Computed values

Compound  Symmetry  Functional  Remark  Excess enthalpy over a mechanical mixture of P2/m InGaTe₂ and P2/m InGaSe₂ [meV per atom]
InGaTeSe  P2/m  SevenNet-l3i5 (machine-learned potential)  doubtful: the cell and its end members may not have kept one structure  17.76